HSE06-D3(BJ)//r2SCAN+rVV10 with a ωB97M-V cluster correction predicts that the reaction O-Sn(NMe2)2(OH)* + H2O → O-Sn(NMe2)(OH)2* + HNMe2 (co-reactant's ligand exchange; following O-H* + Sn(NMe2)4 → O-Sn(NMe2)3* + HNMe2 and then O-Sn(NMe2)3* + H2O → O-Sn(NMe2)2(OH)* + HNMe2; the grafted Sn is bonded to one O of the surface) on α-cristobalite SiO2(101) with 4.9 single silanols per nm² (1.63 nm² cell) (remark: not checked against measurements) has an adsorption energy prior to reaction (negative values indicate binding) of -0.78 eV, an overall reaction energy ΔE (isolated reactants → isolated products) of -0.19 eV, a ΔE (separated reactants → adsorbed products, before desorption) of -1.39 eV and a desorption energy of the gaseous byproduct of 1.21 eV. RPBE//r2SCAN+rVV10 gives the etch step H2O2(g) → H2O (near the surface, with no covalent bond to it) + O (on the site's neighbour Si and the site's own Si), with the surface's Si-Si (the named bond) parted (the first reaction of H2O2 near the Si-Si back bond of (*Si)2(*SiH)Si(OH)) on Si(100)-2×1 with the dangling bond of every dimer atom saturated by one H (in-plane cell area of 1.18 nm²) (remark: not checked against measurements) a pre-reaction adsorption energy (negative = favorable) of -0.03 eV and an E_rxn (product minus isolated reactants) of -4.31 eV.